Al2Ga3Hf3 (Cmcm) | DFT-r2SCAN | interband ε2 (3 eV): 17 | interband ε2 (5 eV): 12
C14H9IN2 (P-1) | r2SCAN+rVV10 | formation energy: 0.1 eV/atom